compound, case, functional, remark, result
amorphous Ga-Zn-O with Ga:Zn = 1:1, "interstitial H (charge 0; as H on metal; nearest metals Zn at 1.8 Å, Zn at 1.9 Å, Zn at 3.0 Å, Ga at 3.2 Å and Zn at 3.3 Å)", DFT-HSE06, not checked against measurements; a learned potential made the glass; the structure isn't a minimum in HSE06, "energy relative to the mean of the two neighbouring charge states (positive if this form is never stable, counting only the hydride at -1) 2.24 eV"
amorphous Ga-Zn oxide (Ga:Zn = 2:1), "O vacancy (charge +1; the missing O was bonded to 2 Ga and 1 Zn; nearest metals Ga at 1.8 Å, Zn at 1.9 Å, Ga at 2.2 Å, Ga at 2.7 Å and Zn at 3.3 Å)", DFT-HSE06, not checked against measurements; a learned potential made the glass, energy relative to the mean of the two neighbouring charge states (positive if this form is never stable) 0.27 eV
amorphous In-Ga-Zn oxide (In:Ga:Zn = 2:1:3), "O vacancy with one H 3.5 Å away (charge 0; as H on metal; the missing O was bonded to 1 Ga and 3 Zn; the metals nearest to the vacant site are Zn at 1.6 Å, Zn at 2.0 Å, Zn at 2.0 Å, Zn at 2.2 Å and Zn at 3.2 Å)", DFT-HSE06, not checked against measurements; a learned potential made the glass; a separate and much higher structure than the next lower charge's, energy relative to the mean of the two neighbouring charge states (positive if this form is never stable) 2.28 eV
amorphous In-Ga-Zn oxide (In:Ga:Zn = 1:3:6), "O vacancy holding one H (charge 0; as H on metal; the missing O was bonded to 1 Ga and 3 Zn; nearest metals Ga at 1.8 Å, Zn at 1.9 Å, Zn at 2.4 Å, Zn at 2.7 Å and Ga at 2.9 Å)", DFT-HSE06, not checked against measurements; a learned potential made the glass; it may ionize in a larger cell, energy relative to the mean of the two neighbouring charge states (positive if this form is never stable) 1.41 eV